{"formula": "trigonal Gd2C6P", "sg": "P-3m1", "xc": "DFT (r2SCAN)", "computed band gap [eV]": 0.00}
{"formula": "monoclinic Zn2BeMoN4", "sg": "Pc", "xc": "hybrid DFT (HSE06)", "computed band gap [eV]": 3.32}
{"formula": "monoclinic K3AgAu2Bi2", "sg": "C2/m", "xc": "hybrid DFT (HSE06)", "computed band gap [eV]": 1.14}
{"formula": "monoclinic Na2UF6", "sg": "P21/c", "xc": "r2SCAN+U", "computed band gap [eV]": 2.26}
{"formula": "orthorhombic TiOsS2I2", "sg": "Imm2", "xc": "hybrid DFT (HSE06)", "computed band gap [eV]": 1.21}
{"formula": "tetragonal AgBS2", "sg": "I-42d", "xc": "HSEsol", "computed band gap [eV]": 2.80}
{"formula": "orthorhombic LiYSeS", "sg": "P212121", "xc": "hybrid DFT (HSE06)", "computed band gap [eV]": 2.91}
{"formula": "Ca2Cr5O10", "sg": "C2/m", "xc": "r2SCAN+U", "computed band gap [eV]": 0.00}